the reactant-side complex (gas-phase ligand exchange, SnCl2 + Al(C2H5)3 → Sn(C2H5)Cl + Al(C2H5)2Cl) (2S+1 = 1) was studied in ωB97X-D3(BJ), where its Sn-Cl bond length (bond that breaks during the reaction) equals 2.45 Å, its Mayer bond order (MBO) of the Sn–Cl bond cleaved during the reaction equals 0.75, its Al-C bond length (bond that breaks during the reaction) equals 2.00 Å, its Mayer bond order (MBO) of the Al–C bond cleaved during the reaction equals 0.96, its Sn–C distance (bond formed in the reaction) equals 3.39 Å and its Mayer bond order of the Sn–C bond formed in the reaction equals 0.05.